DFT results

Ta4N5(001) [I4/m] on a RhSi(100) [P213] substrate
functional: r²SCAN+rVV10
work of separation: 2.36 J/m²
shortest distance across: 2.18 Å
contact potential: -1.81 eV

CdTe(001)–Ti2Ga interface
functional: DFT (r2SCAN)
interface energy: 0.40 J/m²

InSe(0001) [R3m] deposited on Al2O3(0001) [R-3c]
functional: r²SCAN+rVV10 with HSE06 band edges
valence offset (film less substrate): 1.60 eV
conduction offset (film less substrate): -5.47 eV

4H SiC(10-10) deposited on ZnF2(110) [P42/mnm]
functional: r²SCAN+rVV10 with HSE06 band edges
valence offset (film less substrate): 3.24 eV
conduction offset (film less substrate): 0.23 eV

I-42d AgGaSe2(110) on I-42d AgAlSe2(110), fit 2
functional: r²SCAN+rVV10 with HSE06 band edges
remark: not checked against measurements
valence offset (film less substrate): 0.33 eV
conduction offset (film less substrate): -0.59 eV

BP(110) [F-43m] on a SrMg2N2(0001) [P-3m1] substrate
functional: r²SCAN+rVV10
work of separation: 0.74 J/m²
shortest distance across: 2.62 Å
interface dipole: 1.34 eV

Cu2As on Ge(111)
functional: r²SCAN with HSE06 band edges
remark: this method failed its lab check
electron barrier: 0.46 eV
hole barrier: 0.20 eV

Mg in place of Ga or In at the interface of In0.5Ga0.5As on InP(001), 1.43×10¹⁴ per cm²
functional: DFT (r2SCAN)
energy relative to the main interface site (in place of In, in the interior of InP): 0.13 eV
energy relative to the main interface site (in place of In, in the seventh atomic layer of InP): 0.12 eV
energy relative to the main interface site (in place of In, in the third atomic layer of InP): 0.03 eV
energy relative to the main interface site (in place of In, in the first atomic layer of InP): 0.00 eV
energy relative to the main interface site (in place of Ga, in the second atomic layer of In0.5Ga0.5As): 0.01 eV
energy relative to the main interface site (in place of In, in the interior of In0.5Ga0.5As): 0.04 eV

P63/mmc CrSb(10-10) on Fm-3m CrN(100)
functional: r²SCAN+rVV10
remark: this method failed a lab check: work of separation
work of separation: 1.01 J/m²

ZnSe(110) [F-43m] deposited on AlGaN2(100) [Pmc21] [wurtzite (11-20)]
functional: r²SCAN+rVV10 with HSE06 band edges
valence offset (film less substrate): 0.68 eV
conduction offset (film less substrate): -1.37 eV

CaGe on β-Ga2O3(100)
functional: DFT (r2SCAN)
interface energy: -2.67 J/m²

BaTiO3/PbSnO3 on BaTiO3(001)
functional: a dielectric-dependent hybrid+SOC
hole barrier from the first layer into the second: -0.212 eV
computed first layer's gap: 3.187 eV
computed second layer's gap: 3.181 eV

PdS2 on MoSe2
functional: r²SCAN+rVV10 with HSE06 band edges
remark: this method failed a lab check: barrier for holes
hole barrier from the lower sheet into the upper: 0.598 eV

film of W(110) on ilmenite-type ZnTiO3(0001)
functional: r²SCAN+rVV10 with HSE06 band edges
electron barrier: 1.08 eV

AgI(110) [F-43m] on an InGaSb2(100) [P-4m2] [zincblende (110)] substrate
functional: r²SCAN+rVV10
work of separation: 0.70 J/m²
shortest distance across: 2.65 Å
interface dipole: 0.51 eV

Zr3GeO8(001) [I-42m] on a TiC(100) [Fm-3m] substrate
functional: r²SCAN+rVV10
remark: this method missed its lab check
electronic permittivity of the film along the normal: 4.55

Pd(001) on LiF(001) (rock salt structure)
functional: r²SCAN+rVV10
spacing: 2.73 Å

ScAl3(111) [Pm-3m] on a MoS2(0001) [P63/mmc] substrate
functional: r²SCAN+rVV10 with HSE06 band edges
remark: this method failed a lab check: a barrier's change between two metals on one substrate
electron barrier: 0.55 eV
hole barrier: 0.89 eV

W(110) [Im-3m] on a ZnSe(110) [F-43m] substrate
functional: r²SCAN+rVV10 with HSE06 band edges
remark: this method failed a lab check: a barrier's change between two metals on one substrate
electron barrier: 0.24 eV
hole barrier: 2.10 eV

GaPt/amorphous SiO2 interface
functional: r²SCAN with HSE06 band edges
remark: a learned potential made the glass; doubtful
hole barrier: 4.896 eV

V2O5(001) [P21/m] deposited on LiCl(100) [Fm-3m]
functional: r²SCAN+rVV10 with HSE06 band edges
valence offset (film less substrate): -1.78 eV
conduction offset (film less substrate): -6.84 eV

Cmcm ZrSi2(021) on Pnma Sr2Sn(001)
functional: r²SCAN+rVV10
shortest distance across: 2.59 Å
interface dipole: 2.40 eV

crystalline Ti3Zr on amorphous Al2O3
functional: r²SCAN with HSE06 band edges
remark: a learned potential made the glass; doubtful
hole barrier: 4.844 eV

Si0.40625Ge0.53125Sn0.0625/Ge0.96875Sn0.03125 on Si0.0625Ge0.9375(001)
functional: HSE06+SOC
electron barrier from the first layer into the second: 0.086 eV
hole barrier from the first layer into the second: -0.284 eV
computed first layer's gap: 0.808 eV
computed second layer's gap: 0.610 eV